First-principles data

* amorphous In-Ga-Zn oxide (In:Ga:Zn = 1:4:1), 13 non-hydroxyl O atoms (those within 4 Å of the defect) at interstitial H (charge +1; as a hydroxyl; nearest metals Ga at 2.2 Å, Zn at 2.4 Å, Ga at 2.7 Å, In at 2.8 Å and In at 2.9 Å): r2SCAN (remark: not checked against measurements; a learned potential made the glass; without the cell's charged background, about 0.2 eV higher per unit of positive charge) mean initial-state O 1s core-level shift (CLS) in binding energy vs. the same atoms without the defect 0.19 eV